{"formula": "tetragonal Ir₅Sc₂P₂", "sg": "P4/mmm, no. 123", "xc": "r²SCAN, from the optical spectrum", "plasma energy of the free electrons [eV]": 3.37}